DFT results

According to HSE06-D3(BJ)//r2SCAN+rVV10, the reaction Sc(HCOO)* + F* + HCOOH(g) → Sc(HCOO)2* + HF(g) at a top Sc atom (originally bonded to 5 F) on 5-coordinated surface site of ScF$_3$ (100) (1.62 nm² supercell) (remark: not checked against measurements; a state may be metastable) has an energy of reaction for ligand uptake of -0.07 eV. According to r2SCAN+rVV10, the reaction HfCl2* + F* + SiCl4(g) → HfCl3* + SiFCl3(g) at a top Hf atom (originally bonded to 6 F) on amorphous HfF4 (1.39 nm² cell) (remark: not checked against measurements; a state may be metastable; one site of one small amorphous model) has an energy of reaction for ligand uptake of -0.11 eV. According to HSE06-D3(BJ)//r2SCAN+rVV10, the reaction InCl3* + en(g) → InCl3(en)* (en = ethylenediamine) at a top In atom (originally bonded to 5 O) on clean In$_2$O$_3$(111) surface of the bixbyite phase (1.78 nm² supercell) (remark: not checked against measurements; a state may be metastable; the last uptake includes an O atom's return to its site) has an energy of reaction for ligand uptake of -2.37 eV. At the HSE06-D3(BJ)//r2SCAN+rVV10 level, the reaction Si* + F* + CH3OH(g) → Si(OCH3)* + HF(g) at a top Si atom (originally bonded to 3 O and 1 F) on α-cristobalite SiO$_2$(101) slab with a surface concentration of 4.9 F atoms per nm² (1.63 nm² supercell) (remark: not checked against measurements) shows an energy of reaction for ligand uptake of 0.22 eV. According to r2SCAN+rVV10, the reaction Ti* + F* + Al(CH3)3(g) → Ti(CH3)* + AlF(CH3)2(g) at a top Ti atom (originally bonded to 4 O and 2 F) on fluorinated anatase TiO$_2$(101) at 10.3 F/nm² (1.16 nm² supercell) (remark: not checked against measurements; a state may be metastable) has an energy of reaction for ligand uptake of -0.16 eV. According to r2SCAN+rVV10, the reaction Cu(CO)* + CO(g) → Cu(CO)2* at a top Cu atom (originally bonded to 3 I) on CuI (110) surface (1.52 nm² supercell) (remark: not checked against measurements; a state may be metastable; includes a rearrangement of the surface) has an energy of reaction for ligand uptake of -0.44 eV. At the r2SCAN+rVV10 level, the reaction GaBr2* + F* + SiBr4(g) → GaBr3* + SiFBr3(g) at a top Ga atom (originally bonded to 3 F and 2 O) on β-Ga$_2$O$_3$(010) slab with a fluorinated surface holding 11.6 F per nm² (1.37 nm² supercell) (remark: not checked against measurements; a state may be metastable; the surface is metastable, as it has a lower form) shows an energy of reaction for ligand uptake of -0.16 eV. According to rev-vdW-DF2//r2SCAN+rVV10, the reaction Ga* + F* + SiI4(g) → GaI* + SiFI3(g) at a top Ga atom (originally bonded to 5 F) on 5-coordinated surface site of GaF$_3$ (01-12) (2.01 nm² supercell) (remark: not checked against measurements; a state may be metastable) has an energy of reaction for ligand uptake of -0.90 eV. According to HSE06-D3(BJ)//r2SCAN+rVV10, the reaction Sn(CH3COO)* + CH3COOH(g) → Sn(CH3COO)2* + H* (on O) at a top Sn atom (originally bonded to 5 O) on bare rutile-phase SnO$_2$(110) slab (1.29 nm² supercell) (remark: not checked against measurements; a state may be metastable; sensitive to the slab's thickness) has an energy of reaction for ligand uptake of -0.74 eV. At the rev-vdW-DF2//r2SCAN+rVV10 level, the reaction Zn* + pyridine(g) → Zn(py)* (py = pyridine) at a top Zn atom (originally bonded to 5 F) on ZnF$_2$ (110) surface (1.65 nm² supercell) (remark: not checked against measurements) shows an energy of reaction for ligand uptake of -1.55 eV. According to ωB97M-V//r2SCAN+rVV10, the reaction HfCl2* + F* + HCl(g) → HfCl3* + HF(g) at a top Hf atom (originally bonded to already come out onto the surface, 6.3 Å from its site, and has 6 F) on fluorinated monoclinic HfO$_2$(-111) surface at a F coverage of 18.3 nm⁻² (on a reconstructed surface, cell area 1.31 nm²) (remark: not checked against measurements; the surface has many rebuilt forms, and lower ones may exist; the surface is metastable, as it has a lower form) has an energy of reaction for ligand uptake of 0.24 eV. According to r2SCAN+rVV10, the reaction Ni(acac)* + Hacac(g) → Ni(acac)2* + H* (on O) at a top Ni atom (originally bonded to 5 O) on bare NiO(100) (1.38 nm² cell) (remark: not checked against measurements; crowded by its periodic images) has an energy of reaction for ligand uptake of -1.50 eV. According to r2SCAN+rVV10, the reaction Zn(NMe2)* + F* + Ga(NMe2)3(g) → Zn(NMe2)2* + GaF(NMe2)2(g) at a top Zn atom (originally bonded to 4 F and 1 O) on fluorine-passivated wurtzite ZnO(10-10) with 11.9 fluorine atoms per nm² (1.34 nm² supercell) (remark: not checked against measurements; the last uptake includes an O atom's return to its site; the surface is metastable, as it has a lower form) has an energy of reaction for ligand uptake of -0.27 eV. According to HSE06-D3(BJ)//r2SCAN+rVV10, the reaction HfBr* + F* + HBr(g) → HfBr2* + HF(g) at a top Hf atom (originally bonded to 5 F and 1 O) on amorphous HfO2 with 6.7 F per nm² (1.19 nm² cell) (remark: not checked against measurements; a state may be metastable; one patch of a glass that a learned potential made; the surface is metastable, as it has a lower form) has an energy of reaction for ligand uptake of 0.12 eV. At the HSE06-D3(BJ)//r2SCAN+rVV10 level, the reaction Zr(CO)* + CO(g) → Zr(CO)2* at a top Zr atom (originally bonded to 6 F) on β-ZrF$_4$(100) surface (1.54 nm² supercell) (remark: not checked against measurements) shows an energy of reaction for ligand uptake of -0.24 eV. At the rev-vdW-DF2//r2SCAN+rVV10 level, the reaction Al(OCH3)2* + F* + Si(CH3)3(OCH3)(g) → Al(OCH3)3* + SiF(CH3)3(g) at a top Al atom (originally bonded to 4 F and 2 O) on amorphous AlOF (a-AlOF) (on a reconstructed surface, cell area 1.39 nm²) (remark: not checked against measurements; one site of one small amorphous model) shows an energy of reaction for ligand uptake of -0.18 eV. At the HSE06-D3(BJ)//r2SCAN+rVV10 level, the reaction Al* + F* + Al(CH3)3(g) → Al(CH3)* + AlF(CH3)2(g) at a top Al atom (originally bonded to 5 F) on (11-20) surface of α-AlF$_3$ (1.39 nm² supercell) (remark: not checked against measurements) shows an energy of reaction for ligand uptake of -0.32 eV. At the HSE06-D3(BJ)//r2SCAN+rVV10 level, the reaction Mg* + Cl* + Hacac(g) → Mg(acac)* + HCl(g) at a top Mg atom (originally bonded to 5 Cl) on MgCl$_2$ (10-14) surface (1.56 nm² supercell) (remark: not checked against measurements) shows an energy of reaction for ligand uptake of -0.08 eV. According to rev-vdW-DF2//r2SCAN+rVV10, the reaction Mg* + F* + SiCl4(g) → MgCl* + SiFCl3(g) at a top Mg atom (originally bonded to 5 F) on MgF$_2$ (110) surface (1.58 nm² supercell) (remark: not checked against measurements; a state may be metastable) has an energy of reaction for ligand uptake of 0.43 eV. At the ωB97M-V//r2SCAN+rVV10 level, the reaction Al* + F* + Al(CH3)3(g) → Al(CH3)* + AlF(CH3)2(g) at a top Al atom (originally bonded to 2 O and 2 F) on am-Al$_2$O$_3$ with 7.2 F per nm² of surface (1.11 nm² supercell) (remark: not checked against measurements; one patch of a glass that a learned potential made; the surface is metastable, as it has a lower form) shows an energy of reaction for ligand uptake of -0.30 eV. According to RPBE//r2SCAN+rVV10, the reaction Pd(NH3)* + NH3(g) → Pd(NH3)2* at a top Pd atom (originally bonded to 4 Cl) on (110) surface of α-PdCl$_2$ (1.55 nm² supercell) (remark: not checked against measurements) has an energy of reaction for ligand uptake of -1.31 eV. At the rev-vdW-DF2//r2SCAN+rVV10 level, the reaction InH* + F* + H2(g) → InH2* + HF(g) at a top In atom (originally bonded to 6 F) on InF$_3$ (01-12) surface (1.17 nm² supercell) (remark: not checked against measurements; a state may be metastable) shows an energy of reaction for ligand uptake of 0.70 eV. At the r2SCAN+rVV10 level, the reaction Hf(CH3)* + F* + Al(CH3)3(g) → Hf(CH3)2* + AlF(CH3)2(g) at a top Hf atom (originally bonded to 6 F) on amorphous HfOF$_2$ (a-HfOF$_2$) (1.39 nm² supercell) (remark: not checked against measurements; one site of one small amorphous model) shows an energy of reaction for ligand uptake of 0.39 eV. At the ωB97M-V//r2SCAN+rVV10 level, the reaction La(CO)* + CO(g) → La(CO)2* at a top La atom (originally bonded to 9 F) on LaF3(0001) (1.33 nm² cell) (remark: not checked against measurements; a state may be metastable) shows an energy of reaction for ligand uptake of 2.58 eV.